Calculated properties

orthorhombic caesium tetrachloroferrate(III) (Pnma, no. 62) was studied in r2SCAN+U+rVV10 and HSE06, where its strongest infrared line equals 372 cm-1, its strongest infrared line's intensity equals 198 km/mol, its total infrared intensity equals 696 km/mol and its highest polar longitudinal frequency equals 415 cm-1.